r2SCAN run on an O vacancy with added S near the interface of amorphous SiO2 on amorphous InGaZnO4, 0.8 Å into the amorphous InGaZnO4 from interface 1 (remark: one site in one model; shallow levels aren't counted; the passivant doesn't stay bonded at the defect; includes a wider rearrangement of the stack; a more oxidized form may be more stable; its depth differs with its charge) finished: stable charge state at the a-InGaZnO₄ VBM = 6 e